First-principles data

Q: What does HSE06, intrinsic part, bands filled at 300 K give for MgZn2Te3 (Cc)?
A: The intrinsic spin Hall conductivity calculated with HSE06 is -2 ħ/e S/cm and the HSE06 intrinsic SHC for a spin current polarized along its flow direction is 0 ħ/e S/cm.